Simulation summary

PBE+D3(BJ) gives Sn2TiZrSe8 [No. 10] a density of states within about 0.4 eV of the Fermi level of 0.312 states/eV per atom.
GGA-PBEsol predicts that VZr2HfO8 [No. 38] has a net moment of 0.08 μB/atom.
GGA-PBEsol gives AlGa2N3 [No. 156] (biaxially strained by +3% in the (0001) plane) a volume of 11.6 Å³/atom.
r2SCAN+rVV10 predicts that CdI2-type NiTe2 (biaxially strained by +0.75% in the (10-10) plane) has a density of states within about 0.2 eV of the Fermi level of 0.507 states/eV per atom and a mean Fermi velocity of 6.149 10⁵ m/s.
PW91+U gives YEuN2 [No. 187] (under an applied pressure of 5 GPa) a net moment of 1.50 μB/atom.
GGA-PBEsol predicts that a sheet of Hf2SnS6 has a mean electron mass of 0.44 m_e.
DFT-LDA predicts that ordered CdS0.6Se0.4 [No. 160] has a hole mass (harmonic mean over directions) of 0.191 m_e.
GGA-PBEsol gives ordered Sn0.125Si0.875 [No. 115] a density of 3.024 g/cm³, a mean distance to the nearest neighbour of 2.392 Å, a lattice constant a of 3.934 Å, a lattice constant c of 11.19 Å and a mean distance from the Sn site to its 4 nearest neighbours of 2.539 Å.
SevenNet-l3i5 (machine-learned potential) predicts that RbCsO [No. 216] (biaxially strained by -0.5% in the (001) plane) has a volume of 29.2 Å³/atom.
Experimentally, SnO (tetragonal, P4/nmm) has a formation enthalpy of -286 kJ/mol. DFT-LDA predicts that SnO [No. 186] (remark: doubtful: it includes the strain energy of another functional's geometry) has an energy of formation of -1.11 eV/atom.
HSE06@PBE predicts that GaAlS3 [Cm] (on the lattice of GaAlSe3) has a calculated smallest direct gap of 1.240 eV.
SevenNet-0 (machine-learned potential) predicts that Zn2CdMgS4 [No. 156] (remark: without LO-TO splitting) has a top optical phonon of 332 cm-1.
MACE-MPA-0 (machine-learned potential) gives CrGaP [No. 189] (uniaxial strain ε = +0.8% along [1-100]) a volume of 13.5 Å³/atom.
GW (G₀W₀@PBEsol) predicts that anti-La2O3-type Mg3Sb2 has a calculated smallest direct gap of 1.648 eV.
PBE+U predicts that Ca6V3FeO12 [R32] has an energy of formation of -2.85 eV/atom.
PET-OMat-S (machine-learned potential) gives Bi2ZnBa2 [No. 72] an energy of formation of -0.73 eV/atom.
HSE gives Ga2Al2SbPAs2 [Aem2] (-1.5% biaxial strain in the (010) plane) a calculated smallest direct gap of 1.396 eV.
RPBE predicts that CSi11 [Pmm2] has a calculated band gap of 0.00 eV.
GGA-PBE gives AlNb [No. 187] (remark: without LO-TO splitting) a top optical phonon of 333 cm-1.
Experiment gives AlSb (cubic) a smallest direct gap of 2.3 eV (4.2 K, at the Γ point). GGA-PBE gives wurtzite AlSb a calculated smallest direct gap of 0.930 eV.
GGA-PBEsol predicts that AlGaYN3 [No. 156] has a mean electron mass of 0.38 m_e.
AM05 predicts that ReW3V4Zr4 [No. 12] has an energy of formation of -0.15 eV/atom.
r²SCAN predicts that Al2LuLaO6 [No. 14] (lattice fixed to that of YLuAl2O6) has a calculated smallest direct gap of 4.021 eV.
GGA-PBE predicts that Nb2SiC [No. 123] (biaxially strained by +1% in the (001) plane) has a strain normal to the (001) plane of -0.348 %.